ωB97X-D3(BJ) gives gaseous SiCl2(CO)⁻ (doublet, anion of: carbonyldichlorosilicon) a zero-point energy of 0.252 eV, a lowest harmonic wavenumber of 26 cm-1 and a highest harmonic wavenumber of 1863 cm-1.
ωB97X-D3(BJ) gives gaseous Cu(acac)(N2)⁺ (doublet, cation of: (acetylacetonato)(dinitrogen)copper) a zero-point energy of 3.228 eV.
ωB97X-D3(BJ) predicts that gaseous Pt(CO)2⁺ (doublet, cation of: dicarbonylplatinum) has a zero-point energy of 0.447 eV, a lowest harmonic wavenumber of 74 cm-1 and a highest harmonic wavenumber of 2356 cm-1.
ωB97X-D3(BJ) gives gaseous MoOCl3⁺ (singlet, cation of: trichlorooxomolybdenum) a zero-point energy of 0.227 eV, a lowest harmonic wavenumber of 132 cm-1 and a highest harmonic wavenumber of 1163 cm-1.
ωB97X-D3(BJ) predicts that gaseous CuF (name: copper monofluoride) has a zero-point energy of 0.037 eV and a harmonic wavenumber of 590 cm-1.
ωB97X-D3(BJ) gives gaseous GeH3Ph (name: phenylgermane) a zero-point energy of 3.131 eV.
ωB97X-D3(BJ) gives gaseous SnH2Br⁺ (singlet, cation of: bromodihydridotin) a zero-point energy of 0.381 eV.
ωB97X-D3(BJ) gives gaseous ReO2Me⁻ (doublet, anion of: methyldioxorhenium) a zero-point energy of 1.098 eV, a lowest harmonic wavenumber of 26 cm-1 and a highest harmonic wavenumber of 3101 cm-1.
ωB97X-D3(BJ) predicts that gaseous FeF2(CO)4⁻ (doublet, rearranged, anion of: tetracarbonyldifluoroiron) has a zero-point energy of 1.012 eV.
ωB97X-D3(BJ) gives gaseous NEt (name: ethylnitrene) a zero-point energy of 1.815 eV, a lowest harmonic wavenumber of 225 cm-1 and a highest harmonic wavenumber of 3156 cm-1.
ωB97X-D3(BJ) predicts that gaseous CHF2CF2⁻ (singlet, anion of: 1,1,2,2-tetrafluoroethyl radical) has a zero-point energy of 0.832 eV, a lowest harmonic wavenumber of 108 cm-1 and a highest harmonic wavenumber of 3002 cm-1.
ωB97X-D3(BJ) predicts that gaseous Ga(allyl)Me⁻ (singlet, anion of: (allyl)(methyl)gallium) has a zero-point energy of 2.796 eV.
ωB97X-D3(BJ) predicts that gaseous InMe(nPr)⁻ (singlet, anion of: methyl(propyl)indium) has a zero-point energy of 3.414 eV.
ωB97X-D3(BJ) gives gaseous Ga(tBu)2⁻ (singlet, anion of: bis(tert-butyl)gallium) a zero-point energy of 6.511 eV.
ωB97X-D3(BJ) gives gaseous AuCl(CO) (name: carbonylchlorogold) a zero-point energy of 0.255 eV, a lowest harmonic wavenumber of 83 cm-1 and a highest harmonic wavenumber of 2255 cm-1.
ωB97X-D3(BJ) predicts that gaseous GeMe2(vinyl) (name: dimethyl(vinyl)germanium) has a zero-point energy of 3.140 eV.